Computed values

Calculations on Mg-site Al in MgNiP in P4/nmm (1 in 16) with PBEsol yield a substitution energy of 0.5 eV.